First-principles data

monoclinic Pd3Pt2Fe4 (C2/m, monoclinic)
functional: PBEsol
volume per atom: 13.5 Å³/atom

Pd2Au5Hg2 (C2/m)
functional: SOGGA
volume per atom: 16.8 Å³/atom

Tl2CSe2S (Cc)
functional: PET-OMat-S (machine-learned potential)
remark: doubtful: it relaxed to a cell whose proportions differ from the given one's by over 8%
volume per atom: 30.4 Å³/atom

Eu2BiSb2 (Immm)
functional: PBEsol
volume per atom: 29.7 Å³/atom